vdW-DF3-opt1 run on Cs3Rb3H3BrCl2 in Cm finished: mixing enthalpy with respect to R3m CsRbHCl and R3m CsRbHBr = 1.480 meV atom⁻¹